According to PBE+D3(BJ), a free-standing 2D crystal of ordered W$_{0.5}$Mo$_{0.5}$Se$_{2}$ [Cc, No. 9] (2-layer stack) (remark: doubtful) has a CBM depth below vacuum of 3.81 eV.

In experiments on BN (cubic, F-43m), the electron affinity is -0.3 eV. According to r2SCAN+rVV10, a free-standing 2D crystal of BN [P-6m2, No. 187] (3-layer stack) has a CBM depth below vacuum of 1.02 eV.

According to rev-vdW-DF2, a free-standing 2D crystal of SnGeSb$_{4}$Te$_{8}$ [C2/m, No. 12] (1L) has a CBM depth below vacuum of 4.38 eV.

According to DFT (PBEsol), the (010) surface plane of sinoite (Si$_{2}$N$_{2}$O) (thickness t = 11.0 Å) has a CBM depth below vacuum of 3.11 eV.

At the PBE+D3(BJ) level, the (010) surface plane of ordered Sn$_{0.5}$Si$_{0.5}$O$_{2}$ [Cmmm, No. 65] (thickness t = 12.9 Å) shows a CBM depth below vacuum of 5.70 eV.

At the DFT (PBEsol) level, the (010) surface plane of TaVO$_{5}$ [P2$_{1}$/m, No. 11] (thickness t = 7.4 Å) shows a CBM depth below vacuum of 4.93 eV.

At the DFT (PBE) level, a (11-20) film of GaAlN2 (about 8 Å thick, with In for the outermost Ga) shows a CBM depth below vacuum of 3.92 eV.

According to r2SCAN meta-GGA, the (001) surface of Si [Ia-3] (10.0 Å film, hydrogen-capped) has a CBM depth below vacuum of 3.80 eV.

According to DFT (PBE), the (11-20) surface plane of LaLuO$_{3}$ [P3m1, No. 156] (thickness t = 7.5 Å) has a CBM depth below vacuum of 1.37 eV.

When AlN (wurtzite, P63mc) is measured, the electron affinity is 1.9 eV (298 K). At the HSE06@PBE level, a free-standing 2D crystal of AlN [P-6m2, No. 187] (3-layer stack) shows a CBM depth below vacuum of 2.42 eV.

At the HSE06@PBE level, a (110) film of MgO (about 8 Å thick) shows a CBM depth below vacuum of 2.29 eV.

At the DFT (PBE) level, the (001) surface plane of zabuyelite (Li$_{2}$CO$_{3}$) (thickness t = 8.4 Å) shows a CBM depth below vacuum of 0.98 eV.

As measured, SnS2 (P-3m1) has an electron affinity of 4.2 eV. According to PBE+D3, a sheet of 2H-SnS2 [P-3m1] (4 layers) has a CBM depth below vacuum of 5.60 eV.

At the DFT (PBEsol) level, the (110) surface plane of YVO$_{4}$ [I4$_{1}$/amd, No. 141] (thickness t = 7.5 Å) shows a CBM depth below vacuum of 4.79 eV.

Measurements on K3Sb (cubic, Fm-3m) find an electron affinity of 0.9 eV (p-type). According to HSE06 hybrid DFT, the (110) surface of cubic K3Sb [Fm-3m] (17.4 Å film) has a CBM depth below vacuum of 1.94 eV.

At the DFT (PBE) level, the (0001) surface plane of 4H-Ge [P6$_{3}$/mmc, No. 194] (H-terminated 6.6 Å slab) shows a CBM depth below vacuum of 3.89 eV.